Computed values

We ran r2SCAN + T-matrix and Boltzmann transport on a chromium atom occupying a zinc lattice site (Cr_Zn) in wurtzite zinc monoxide (No. 186) (q = +1, S = 3/2, without phonon–carrier scattering, n_def = 1×10²⁰ cm⁻³) (remark: this method missed its lab check on dopants that give free carriers; leaves out scattering by the defect's spin or reorientation; the longest shear waves are probably too slow) and found that its mean phonon-defect scattering rate from the mass change alone (0.5 THz) is 0.00051 ns⁻¹ and its mean phonon-defect scattering rate from the mass change alone (1 THz) is 0.0077 ns⁻¹.

When the chlorine-beryllium pair (Cl_O–Be_Ga) in β-gallium sesquioxide (No. 12) (charge +1, spin 1/2, on the Ga site with 4 O at a mean 1.84 Å and the O site with 3 Ga at a mean 1.91 Å, about C1 symmetry, nucleus: Be with 3 O at 1.57 to 1.68 Å and 1 Cl at 2.15 Å, part of the defect, 1.68 Å from the atom with the most spin) is calculated with DFT-HSE06, the isotropic ⁹Be hyperfine coupling a is 2.97 MHz, the axial ⁹Be hyperfine coupling b (A∥ = a + 2b) is -1.13 MHz, the quadrupole coupling eQVzz/h of ⁹Be is 1.44 MHz, the field-gradient asymmetry η is 0.78, the net spin on the atom (in its Voronoi cell) is -0.007 electrons and the net s spin on the atom (in its PAW sphere) is -0.002 electrons.